Calculated properties

ScInPbCl6 in P312, on the lattice of ScInPbBr6 / r²SCAN / mean electron mass 3.37 m_e